Calculated properties

Calculations on monoclinic (P21/c) HfO2 with B on 6.25% of the cation sites and compensating vacancies on 1.56% of the O sites (stress-free, one quasi-random Hf30B2O63 cell) with DFT (r2SCAN) yield a mean strain-clamped static permittivity, electronic plus ionic of 16.6, a lowest eigenvalue of the clamped static dielectric tensor of 14.5, an intermediate principal static κ at fixed strain of 17.0 and a maximum principal static dielectric constant, strain-clamped of 18.3.

Calculations on polar orthorhombic (Pca21) Hf0.5Zr0.5O2 with Ca on 3.12% of the cation sites and compensating vacancies on 1.56% of the O sites ((001) film at +1% biaxial strain, one quasi-random Zr16Hf15CaO63 cell) with DFT-PBEsol (remark: not checked against measurements) yield a mean strain-clamped static permittivity, electronic plus ionic of 25.4, a static dielectric constant normal to the film at fixed strain of 26.3, a mean electronic dielectric constant of 5.26, a static dielectric tensor component ε11 at fixed strain, with 1 along the long axis a of 22.0, a clamped static relative permittivity along b of 27.9 and a κ along the polar axis c (static, fixed strain) of 26.3.

Calculations on monoclinic HfO2, space group P21/c, doped with lutetium (18.8% of cation sites) and containing 4.69% compensating oxygen vacancies (unstressed, disorder represented by a single Hf26Lu6O61 quasirandom cell) with DFT-PBEsol yield a mean strain-clamped static permittivity, electronic plus ionic of 17.1, a lowest eigenvalue of the clamped static dielectric tensor of 15.1, an intermediate principal static κ at fixed strain of 17.6 and a maximum principal static dielectric constant, strain-clamped of 18.6.

With r2SCAN+rVV10 with PBEsol's Born charges and ε∞, we obtain for perovskite-type BaZrO3 (single-domain (111) film, +2% epitaxial strain, R-3c phase, pseudocubic setting a ≤ b ≤ c, T = 0 K, fixed strain) (remark: not checked against measurements) a Tr(ε_static)/3 of 62.4, a total (electronic + ionic) out-of-plane dielectric constant of 49.9, a static relative permittivity along the a axis of 62.0, a static dielectric constant along b of 62.6 and a static k value in the c direction of 62.6.

Calculations on the P21/c phase of ZrO2 (in-plane lattice fixed to the polar phase's (011) plane at 0% biaxial strain, most stable orientation of this phase) with r2SCAN+rVV10 (remark: not checked against measurements) yield a mean strain-clamped static permittivity, electronic plus ionic of 24.8, a static permittivity normal to the film (at fixed strain, with its long axis at about 45° to the film's normal, its twofold axis in the film's plane and the normal within its acute angle) of 21.3, a mean electronic dielectric constant of 4.89, a lowest eigenvalue of the clamped static dielectric tensor of 17.6, an intermediate principal static κ at fixed strain of 26.7 and a maximum principal static dielectric constant, strain-clamped of 30.1.

With DFT (r2SCAN), we obtain for monoclinic (P21/c) HfO2 with Nd on 6.25% of the cation sites and compensating vacancies on 1.56% of the O sites (clamped to the polar phase's (111) plane at +2% biaxial strain, in its own lowest orientation, one quasi-random Hf30Nd2O63 cell) (remark: not checked against measurements) a mean strain-clamped static permittivity, electronic plus ionic of 19.2, a static εzz at fixed strain, z along the film normal, the long axis at about 55° and the twofold axis at about 55° to z, and z within the obtuse angle of 19.7, a mean electronic dielectric constant of 4.65, a lowest eigenvalue of the clamped static dielectric tensor of 16.2, an intermediate principal static κ at fixed strain of 20.0 and a maximum principal static dielectric constant, strain-clamped of 21.4.

With DFT (r2SCAN), we obtain for titanium-doped HfO2, monoclinic P21/c polymorph, 6.25% cation-site doping (in-plane lattice fixed to the polar phase's (111) plane at +3% biaxial strain, most stable orientation of this phase, one Hf30Ti2O64 special quasirandom structure) (remark: not checked against measurements) a mean strain-clamped static permittivity, electronic plus ionic of 20.5, a static εzz at fixed strain, z along the film normal, the long axis at about 55° and the twofold axis at about 55° to z, and z within the obtuse angle of 20.8, a mean electronic dielectric constant of 4.79, a lowest eigenvalue of the clamped static dielectric tensor of 15.9, an intermediate principal static κ at fixed strain of 21.6 and a maximum principal static dielectric constant, strain-clamped of 24.0.

With DFT (r2SCAN), we obtain for monoclinic (P21/c) Hf0.5Zr0.5O2 with Al on 9.38% of the cation sites and P on 9.38% of the cation sites (stress-free, one quasi-random Hf13Zr13Al3P3O64 cell) a mean strain-clamped static permittivity, electronic plus ionic of 19.5, a lowest eigenvalue of the clamped static dielectric tensor of 15.9, an intermediate principal static κ at fixed strain of 19.6 and a maximum principal static dielectric constant, strain-clamped of 22.8.

With DFT-PBEsol, we obtain for perovskite PbTiO3 ((001) film at 0% biaxial strain, space group Amm2, pseudocubic axes a ≤ b, single domain at 0 K and fixed strain) (remark: the same calculation in r2SCAN+rVV10 missed its lab check; functionals disagree over twofold along one direction; the cell is polar, so this may be a frozen ferroelectric's response) a Tr(ε_static)/3 of 290, a total (electronic + ionic) out-of-plane dielectric constant of 331, a static relative permittivity along the a axis of 269, a static dielectric constant along b of 269 and a static k value in the c direction of 331.

With r2SCAN+rVV10 with PBEsol's Born charges and ε∞, we obtain for perovskite SrTiO3:Mg,Nb (1 Mg_Ti + 2 Nb_Ti per 4 f.u.) (lowest-energy configuration found, zero stress, space group P1, pseudocubic axes a ≤ b ≤ c, single-domain response at 0 K and constant strain) (remark: this method missed its lab check; a very soft mode makes the permittivity uncertain along one axis; functionals disagree on how polar it is; the cell is polar, so this may be a frozen ferroelectric's response; omits the quantum motion that keeps real SrTiO3 non-polar) a Tr(ε_static)/3 of 142, a static relative permittivity along the a axis of 266, a static dielectric constant along b of 82.9 and a static k value in the c direction of 76.3.

Calculations on polar orthorhombic (Pca21) Hf0.5Zr0.5O2 with Er on 18.8% of the cation sites and compensating vacancies on 4.69% of the O sites (stress-free, one quasi-random Hf13Zr13Er6O61 cell) with DFT (LDA) (remark: the polar phase is strongly distorted; a more distorted form of the stress-free polar phase is lower) yield a mean strain-clamped static permittivity, electronic plus ionic of 31.3, a static dielectric tensor component ε11 at fixed strain, with 1 along the long axis a of 21.4, a clamped static relative permittivity along b of 25.2 and a κ along the polar axis c (static, fixed strain) of 47.4.

Calculations on monoclinic Hf0.5Zr0.5O2, space group P21/c, doped with gallium (18.8% of cation sites) and containing 4.69% compensating oxygen vacancies (unstressed, disorder represented by a single Hf13Zr13Ga6O61 quasirandom cell) with DFT (LDA) (remark: the cell is held, and may deform if free) yield a mean strain-clamped static permittivity, electronic plus ionic of 18.6, a lowest eigenvalue of the clamped static dielectric tensor of 17.8, an intermediate principal static κ at fixed strain of 18.5 and a maximum principal static dielectric constant, strain-clamped of 19.4.

With DFT (LDA), we obtain for Ruddlesden-Popper-type Sr3Ti2O7 with calcium substituting for 4 of the strontium atoms in 2 formula units (lowest arrangement found, stress-free, space group Cmc21, the ideal Ruddlesden-Popper cell's axes a ≤ b, single domain at 0 K and fixed strain) (remark: the same calculation in r2SCAN+rVV10 missed its lab check; the cell is polar, so this may be a frozen ferroelectric's response) a Tr(ε_static)/3 of 56.8, a static relative permittivity along the a axis of 71.9, a static dielectric constant along b of 71.9 and a static k value in the c direction of 26.5.

Calculations on tetragonal (P42/nmc) HfO2 with Sn on 3.12% of the cation sites (stress-free, one quasi-random Hf31SnO64 cell) with hybrid DFT (HSE06) (remark: the same calculation in r2SCAN+rVV10 missed its lab check; functionals disagree widely) yield a mean strain-clamped static permittivity, electronic plus ionic of 113.3, a lowest eigenvalue of the clamped static dielectric tensor of 17.1, an intermediate principal static κ at fixed strain of 122.8 and a maximum principal static dielectric constant, strain-clamped of 200.1.

Calculations on (Gd,Sc):Hf0.5Zr0.5O2, tetragonal P42/nmc, 3.12% Gd plus 3.12% Sc cation-site substitution with compensating vacancies on 1.56% of O sites (unstressed, disorder represented by a single Hf15Zr15GdScO63 quasirandom cell) with r2SCAN+rVV10 (remark: this method missed its lab check; functionals disagree widely) yield a mean strain-clamped static permittivity, electronic plus ionic of 52.4, a lowest eigenvalue of the clamped static dielectric tensor of 19.1, an intermediate principal static κ at fixed strain of 66.8 and a maximum principal static dielectric constant, strain-clamped of 71.2.

With r2SCAN+rVV10 with PBEsol's Born charges and ε∞, we obtain for rutile TiO2 with 2 Y_Ti and 1 V_O per 8-f.u. cell (pseudomorphic (101) film on SnO2, lowest-energy arrangement identified, space group P1, parent rutile axes, single-domain constant-strain response at 0 K) (remark: this method missed its lab check; undoped rutile TiO2 comes out much too soft) a Tr(ε_static)/3 of 34.8, a total (electronic + ionic) out-of-plane dielectric constant of 39.7, a static relative permittivity along the a axis of 30.1, a static dielectric constant along b of 30.1 and a static k value in the c direction of 44.3.